Calculated properties

| Crystal | Case | Method | Remark | Result |
|---|---|---|---|---|
| hydrogen interstitial close to the amorphous Al2O3/amorphous SiO2 interface | 4.7 Å from interface 1 in a-SiO2, bonded to 1 O for q = +1 and to 1 Si for q = -1 | HSE06 hybrid DFT | one site in one model; a metastable level; includes a wider rearrangement of the stack; the H stays a proton, with its electrons on the stack's own atoms; not converged with the cell's size; this method missed its lab check | defect level (+1/0) above E_V of a-Al2O3 4.68 eV; conduction band minimum of amorphous Al2O3 minus the (+1/0) charge transition level 0.75 eV; defect level (+1/0) above E_V of a-SiO2 5.20 eV; conduction band minimum of amorphous SiO2 minus the (+1/0) charge transition level 2.27 eV |
| indium vacancy near the interface between Al2O3 and As-terminated In0.5Ga0.5As(001) | 5.4 Å deep in In0.5Ga0.5As at the lower interface 2, As-terminated In0.5Ga0.5As(001)/Al2O3, 4 As neighbours | HSE06 hybrid DFT | one site in one model; the defect moves or rebonds away from this site; this method missed its lab check | defect level (+1/-1) above E_V of a-Al2O3 3.87 eV; conduction band minimum of amorphous Al2O3 minus the (+1/-1) charge transition level 1.57 eV |